Calculated properties

When the Xe_i^{×} defect in Cd1 Cl6 Cs1 V1 (P312, #149) (supercell size: 27 atoms, reference: pure elements) is calculated with GGA-PBEsol, the defect formation energy is 0.60 eV.

We ran GGA-PBEsol on the V_Ga^{×} defect (site 1 of 4) in As8 Ga9 N1 (P31m, #157) (supercell size: 36 atoms, reference: pure elements) (remark: doubtful) and found that its defect formation energy is 2.75 eV.

When a neutral Al-on-Nb antisite in Nb2Cr3Al (R-3m) (24-atom cell, from the pure elements) is calculated with HSE (remark: doubtful: it includes the strain energy of another functional's geometry), the defect formation energy is 0.90 eV.

When the Al_Co^{×} defect in Al1 Co1 Ru1 (F-43m, #216) (supercell size: 24 atoms, reference: pure elements) is calculated with r²SCAN, the defect formation energy is -1.43 eV.

We ran BEEF-vdW on the V_As^{×} defect (site 3 of 5) in Al6 As5 Ga1 P2 (R3m, #160) (supercell size: 42 atoms, reference: pure elements) (remark: doubtful: it includes the strain energy of another functional's geometry) and found that its defect formation energy is 3.71 eV.

When the Ti_Hf^{×} defect in ordered Hf0.5Ti0.5Si2 (F222, #22) (supercell size: 36 atoms, reference: pure elements) is calculated with r²SCAN, the defect formation energy is -0.19 eV.

When the Ni_Sn^{×} defect in Ni7 Sn1 (Fm-3m, #225) (32-atom supercell, Sn-rich conditions) is calculated with r²SCAN, the defect formation energy is 0.27 eV.

We ran r²SCAN on the V_Ga^{×} defect in Ga1 In6 (C2/m, #12) (28-atom supercell, In-rich conditions) (remark: doubtful) and found that its defect formation energy is 0.28 eV.

We ran HSE on a neutral Se vacancy (site 3 of 6) in SnGeSe2 (P3m1) (36-atom cell, from the pure elements) (remark: doubtful: it includes the strain energy of another functional's geometry) and found that its defect formation energy is 2.11 eV.

When the V_Sb^{×} defect (site 2 of 6) in Al2 Ga1 In1 Sb4 (Amm2, #38) (supercell size: 32 atoms, reference: pure elements) is calculated with r²SCAN, the defect formation energy is 3.17 eV.

We ran HSE on the V_Cd^{×} defect (site 1 of 3) in As4 Cd5 Rb2 (Cmcm, #63) (supercell size: 44 atoms, reference: pure elements) and found that its defect formation energy is 2.07 eV.

When the Cu_Zn^{×} defect (5-fold site) in Al1 Ca2 Cu4 Zn3 (P-4m2, #115) (supercell size: 30 atoms, reference: pure elements) is calculated with r2SCAN+rVV10, the defect formation energy is 0.44 eV.

When a neutral Sc-on-Pd antisite in Sc2Pd2Sn (R-3m) (35-atom cell, from the pure elements) is calculated with r2SCAN+D3(BJ)-ATM, the defect formation energy is 1.77 eV.

We ran r2SCAN+D3(BJ)-ATM+SOC on the V_Se^{×} defect in Mg1 S1 Se2 Zn2 (I-4m2, #119) (supercell size: 54 atoms, reference: pure elements) (remark: doubtful: it includes the strain energy of another functional's geometry) and found that its defect formation energy is 4.44 eV.

When the Al_Ni^{×} defect (next to 8 Al, 1 Ni and 5 Rh) in Al2 Ni1 Rh1 (P4/mmm, #123) (supercell size: 24 atoms, reference: pure elements) is calculated with DFT-LDA (remark: doubtful: it includes the strain energy of another functional's geometry), the defect formation energy is 1.42 eV.

When a neutral S-on-Mo antisite in WMo2SnS8 (P-6m2) (48-atom cell, from the pure elements) is calculated with SevenNet-0+D3(BJ) (machine-learned potential), the defect formation energy is 4.75 eV.

We ran r²SCAN on the O_i^{×} defect in Ge4 S1 Se4 Sn1 (Cm, #8) (supercell size: 30 atoms, reference: pure elements) (remark: doubtful: it relaxed to a cell whose proportions differ from the given one's by over 8%) and found that its defect formation energy is -0.84 eV.

We ran HSE on a neutral Al-on-Ga antisite in In3Ga2Al2As7 (I-4m2) (28-atom cell, from the pure elements) (remark: doubtful: it includes the strain energy of another functional's geometry) and found that its defect formation energy is -0.34 eV.

When the P_i^{×} defect in Ni3 P4 Ru1 Y2 (P-4m2, #115) (supercell size: 30 atoms, reference: pure elements) is calculated with r2SCAN+rVV10 (remark: doubtful: it includes the strain energy of another functional's geometry), the defect formation energy is 2.99 eV.

When the V_Mg^{×} defect (site 2 of 3) in Mg3 S2 Se1 (Cc, #9) (supercell size: 72 atoms, reference: pure elements) is calculated with r2SCAN+D3(BJ) (remark: doubtful: it includes the strain energy of another functional's geometry), the defect formation energy is 6.56 eV.

We ran BLYP on the Ga_Rh^{×} defect in Ga1 Li1 O8 Rh4 (F-43m, #216) (supercell size: 56 atoms, reference: pure elements) (remark: doubtful: it includes the strain energy of another functional's geometry) and found that its defect formation energy is -2.62 eV.

When the V_Ca^{×} defect in Ag2 Ca1 (Imma, #74) (24-atom supercell, Ag-rich conditions) is calculated with optB88-vdW (remark: doubtful: it includes the strain energy of another functional's geometry), the defect formation energy is 1.81 eV.

When the V_As^{×} defect in As1 H1 Sr1 (R3m, #160) (supercell size: 36 atoms, reference: pure elements) is calculated with HSE (remark: doubtful: it includes the strain energy of another functional's geometry), the defect formation energy is 2.45 eV.

We ran MACE-MPA-0 (machine-learned potential) on the V_O^{×} defect (3-fold site) in Ba2 Bi1 Nb1 O6 (R3, #146) (supercell size: 30 atoms, reference: pure elements) and found that its defect formation energy is 3.95 eV.